First-principles data

DFT (r2SCAN) run on Tl2LiInCl6 (space group #123) finished: harmonic average of the effective mass of holes over crystal directions = 1.173 m_0
DFT (PBE) run on SnSi4C5 (space group P3m1), +4.5% uniaxial strain along [11-20] finished: harmonic average of the effective mass of holes over crystal directions = 0.596 m_0
PBE+D3 run on ordered Cd0.5Zn0.5S (space group #115), at p = 4.5 GPa finished: harmonic average of the effective mass of holes over crystal directions = 0.330 m_0
DFT (PBEsol) run on Hf3Si3N8 (space group P-6) (remark: doubtful) finished: harmonic average of the effective mass of holes over crystal directions = 1.956 m_0
r2SCAN+rVV10 run on PbZnTe2 (space group P63mc) finished: harmonic average of the effective mass of holes over crystal directions = 0.676 m_0
r2SCAN+rVV10 run on Y2ScAlN4 (space group #160) finished: harmonic average of the effective mass of holes over crystal directions = 0.433 m_0
DFT (r2SCAN) run on Pb5STe4 (space group I4/mmm) finished: harmonic average of the effective mass of holes over crystal directions = 0.132 m_0
DFT (PBE) run on OsPAs (space group #31) finished: harmonic average of the effective mass of holes over crystal directions = 1.082 m_0, G_VRH = 134.6 GPa, Hill Young's modulus EH = 325.7 GPa, isotropic Poisson ratio (VRH) = 0.210, polycrystalline longitudinal elastic wave velocity vl = 6.012 km/s
DFT (LDA) run on NaInGeS4 (space group #173) (remark: doubtful) finished: harmonic average of the effective mass of holes over crystal directions = 1.661 m_0
RPBE run on BaMgF2Br2 (space group #8) (remark: doubtful) finished: harmonic average of the effective mass of holes over crystal directions = 1.253 m_0
rSCAN run on GaAlPAs (space group Pmm2), -2.4% uniaxial strain along [010] finished: harmonic average of the effective mass of holes over crystal directions = 0.243 m_0, energy relative to the unstrained structure = 5.377 meV per atom, uniaxial normal stress (compression negative) = -3.340 GPa
DFT (PBEsol) run on Al3As2Sb (space group #156), [11-20]–[1-100] shear strain: +1.5% finished: harmonic average of the effective mass of holes over crystal directions = 0.230 m_0, energy relative to the unstrained structure = 0.670 meV per atom, shearing stress = 0.572 GPa